## Li3NaC2O6 [No. 12]
SevenNet-l3i5 (machine-learned potential) results
V/N: 11 Å³ per atom

## Hf4CN3 [C2/m], C2/m order with 46% unlike pairs
PBEsol results
V/N: 12 Å³ per atom